{"compound": "Ge2 Pd1 Pt1", "space_group": "Pmn2_1, no. 31", "system": "+0.75% biaxial strain parallel to (001)", "method": "HSE06", "mean atomic volume [Å³ per atom]": 16.2}